[ωB97M-V//ωB97X-D3(BJ)] the gas-phase dissociative electron attachment e⁻ + SeH(OMe) → Se(OMe)⁻ + H (remark: not checked against measurements): thermodynamic threshold (T = 0 K) = 1.12 eV
[CCSD(T)//ωB97X-D3(BJ)] gas-phase dissociative ionization e⁻ + SiF2(NEtMe) → SiF(NEtMe)⁺ + F + 2 e⁻ (remark: not checked against measurements): thermodynamic threshold (T = 0 K) = 13.22 eV
[ωB97M-V//ωB97X-D3(BJ)] the gas-phase ion-pair formation e⁻ + InCl2(NHtBu) → InCl(NHtBu)⁺ + Cl⁻ + e⁻ (remark: not checked against measurements): thermodynamic threshold (T = 0 K) = 7.25 eV
[ωB97M-V//ωB97X-D3(BJ)] the gas-phase dissociative electron attachment e⁻ + RuH2(PF3)4 → RuH2(PF3)3 + PF3⁻ (remark: not checked against measurements): thermodynamic threshold (T = 0 K) = 2.25 eV
[PBE0-D3(BJ)//ωB97X-D3(BJ)] gas-phase EI fragmentation pathway TiCl3(NH2) + e⁻ → [TiCl3]⁺ + NH2 + 2e⁻ (remark: not checked against measurements): thermodynamic threshold (T = 0 K) = 12.26 eV
[CCSD(T)//ωB97X-D3(BJ)] gas-phase EI fragmentation pathway Rh(CO)2(NO) + e⁻ → [Rh(CO)2]⁺ + NO + 2e⁻ (remark: not checked against measurements; a large triples correction; a ground state's spin is unsure): thermodynamic threshold (T = 0 K) = 9.88 eV
[CCSD(T)//ωB97X-D3(BJ)] gas-phase dissociative electron attachment e⁻ + ZrCl(NMe2) → Zr(NMe2)⁻ + Cl (remark: not checked against measurements; a ground state's spin is unsure): thermodynamic threshold (T = 0 K) = 4.66 eV
[ωB97M-V//ωB97X-D3(BJ)] reaction AlHFCl(g) + e⁻ → AlHF⁺(g) + Cl⁻(g) + e⁻ (remark: not checked against measurements): thermodynamic threshold (T = 0 K) = 9.20 eV
[PBE0-D3(BJ)//ωB97X-D3(BJ)] gas-phase reaction of Nb(NH2) with a free electron to produce Nb and the NH2⁻ anion (remark: not checked against measurements): thermodynamic threshold (T = 0 K) = 3.25 eV
[PBE0-D3(BJ)//ωB97X-D3(BJ)] gas-phase EI fragmentation pathway Ru(OH)3 + e⁻ → [Ru(OH)2]⁺ + OH + 2e⁻ (remark: not checked against measurements; a ground state's spin is unsure): thermodynamic threshold (T = 0 K) = 11.58 eV
[r²SCAN-D4//ωB97X-D3(BJ)] the gas-phase dissociative ionization e⁻ + InFCl → InCl + F⁺ + 2 e⁻ (remark: not checked against measurements): thermodynamic threshold (T = 0 K) = 20.41 eV
[r²SCAN-D4//ωB97X-D3(BJ)] the gas-phase dissociative ionization e⁻ + EtOH → CH2OH + CH3⁺ + 2 e⁻, parent molecule: ethanol: thermodynamic threshold (T = 0 K) = 13.47 eV
[PBE0-D3(BJ)//ωB97X-D3(BJ)] electron-induced heterolytic cleavage of gas-phase Te(NH2) into the Te cation and the NH2 anion (remark: not checked against measurements): thermodynamic threshold (T = 0 K) = 10.71 eV
[ωB97M-V//ωB97X-D3(BJ)] the gas-phase ion-pair formation e⁻ + FeF2(CO)3 → FeF2(CO)2⁻ + CO⁺ + e⁻ (remark: not checked against measurements; a ground state's spin is unsure; spin-contaminated): thermodynamic threshold (T = 0 K) = 12.80 eV
[B2GP-PLYP-D3(BJ)//ωB97X-D3(BJ)] dissociative electron ionisation of an isolated MoF4Cl2 molecule into MoF3Cl2⁺, atomic fluorine and 2 outgoing electrons (remark: not checked against measurements): thermodynamic threshold (T = 0 K) = 12.70 eV
[ωB97M-V//ωB97X-D3(BJ)] dissociative electron ionisation of an isolated AsHI molecule into AsH⁺, atomic iodine and 2 outgoing electrons (remark: not checked against measurements): thermodynamic threshold (T = 0 K) = 11.41 eV
[B2GP-PLYP-D3(BJ)//ωB97X-D3(BJ)] gas-phase ion-pair formation e⁻ + nBuNH2 → CH3CH2CH2CHNH2⁺ + H⁻ + e⁻, parent molecule: butylamine (remark: not checked against measurements): thermodynamic threshold (T = 0 K) = 8.75 eV
[B2GP-PLYP-D3(BJ)//ωB97X-D3(BJ)] dissociative electron ionisation of an isolated GeCl2Br2 molecule into GeClBr2⁺, atomic chlorine and 2 outgoing electrons (remark: not checked against measurements): thermodynamic threshold (T = 0 K) = 11.85 eV
[B2GP-PLYP-D3(BJ)//ωB97X-D3(BJ)] TaCl⁻ + O dissociation channel of electron attachment to an isolated TaOCl molecule (remark: not checked against measurements; a ground state's spin is unsure; lacks the spin-orbit correction): thermodynamic threshold (T = 0 K) = 7.22 eV
[ωB97M-V//ωB97X-D3(BJ)] gas-phase DEA channel SnF2(OH) + e⁻ → SnF2 + OH⁻ (remark: not checked against measurements): thermodynamic threshold (T = 0 K) = -0.13 eV
[r²SCAN-D4//ωB97X-D3(BJ)] gas-phase EI fragmentation pathway InH2(NH2) + e⁻ → [InH2]⁺ + NH2 + 2e⁻ (remark: not checked against measurements): thermodynamic threshold (T = 0 K) = 9.87 eV
[r²SCAN-D4//ωB97X-D3(BJ)] gas-phase dissociative ionization e⁻ + InMeF(dmp) → InMe(dmp) + F⁺ + 2 e⁻, dmp: 3-dimethylaminopropyl (remark: not checked against measurements): thermodynamic threshold (T = 0 K) = 22.93 eV
[CCSD(T)//ωB97X-D3(BJ)] reaction MoHCl(g) + e⁻ → MoH⁺(g) + Cl⁻(g) + e⁻ (remark: not checked against measurements): thermodynamic threshold (T = 0 K) = 7.98 eV
[PBE0-D3(BJ)//ωB97X-D3(BJ)] dissociative electron ionisation of an isolated OsO2Cl2 molecule into OsO2Cl⁺, atomic chlorine and 2 outgoing electrons (remark: not checked against measurements): thermodynamic threshold (T = 0 K) = 12.47 eV
[CCSD(T)//ωB97X-D3(BJ)] the gas-phase dissociative electron attachment e⁻ + AsI2 → AsI + I⁻ (remark: not checked against measurements): thermodynamic threshold (T = 0 K) = -1.08 eV
[ωB97M-V//ωB97X-D3(BJ)] gas-phase electron-impact dissociative ionization SeOBr + e⁻ → Br⁺ + SeO + 2e⁻ (remark: not checked against measurements): thermodynamic threshold (T = 0 K) = 13.41 eV
[r²SCAN-D4//ωB97X-D3(BJ)] gas-phase DEA channel TiF(NH2) + e⁻ → TiF + NH2⁻ (remark: not checked against measurements): thermodynamic threshold (T = 0 K) = 3.41 eV
[r²SCAN-D4//ωB97X-D3(BJ)] the gas-phase dissociative ionization e⁻ + BBr3(OMe2) → BBr3⁺ + Me2O + 2 e⁻ (remark: not checked against measurements): thermodynamic threshold (T = 0 K) = 10.63 eV
[B2GP-PLYP-D3(BJ)//ωB97X-D3(BJ)] the gas-phase dissociative electron attachment e⁻ + NiO(OH) → Ni(OH)⁻ + O (remark: not checked against measurements; a ground state's spin is unsure): thermodynamic threshold (T = 0 K) = 2.73 eV
[B2GP-PLYP-D3(BJ)//ωB97X-D3(BJ)] WF⁻ + O dissociation channel of electron attachment to an isolated WOF molecule (remark: not checked against measurements): thermodynamic threshold (T = 0 K) = 6.71 eV
[r²SCAN-D4//ωB97X-D3(BJ)] the gas-phase dissociative ionization e⁻ + WO(NMe2) → W(NMe2) + O⁺ + 2 e⁻ (remark: not checked against measurements): thermodynamic threshold (T = 0 K) = 21.48 eV
[B2GP-PLYP-D3(BJ)//ωB97X-D3(BJ)] the gas-phase dissociative electron attachment e⁻ + RuH2Cl → RuH2⁻ + Cl (remark: not checked against measurements; a species has a lower, rearranged form): thermodynamic threshold (T = 0 K) = 2.43 eV